First-principles data

## Ir_6 cluster on the clean m-ZrO2(-111) surface, minimum-energy piled-up or vertical arrangement
r2SCAN+rVV10 results
remark: the program warned about an electronic state
shortest Ir-Ir bond length in the cluster: 2.39 angstrom
distance to the nearest surface O atom: 1.96 angstrom
Bader charge transfer from the cluster to the support (positive when the cluster loses electrons): -0.01 e
μ_spin(cluster), Hirshfeld: 1.9 μB
E_adh, frozen free-cluster reference (positive = bound): 9.13 eV